Calculated properties

When Hg incorporated on the Sn sublattice (HgSn) in rutile SnO2 (charge 0, spin 1, about D2h symmetry, nucleus: Sn with 6 O at 2.06 to 2.07 Å, 5.73 Å from the atom with the most spin, mean of 8 alike) is calculated with PBEsol on HSE06 geometries (remark: the isotropic part lacks core polarization), the Fermi contact term of the ¹¹⁹Sn hyperfine interaction is 3.73 MHz and the axial component b of the tin-119 hyperfine tensor (A∥ = A_iso + 2b) is -0.19 MHz.